First-principles data

FeCoF6 (P-1, no. 2); r²SCAN+U; total magnetic moment per atom: 0.0 μB per atom
Hf2PbO5 (C2/m, no. 12); DD-RSH-CAM with spin-orbit coupling; calculated bandgap difference (lowest direct − fundamental, DD-RSH-CAM): 0.17 eV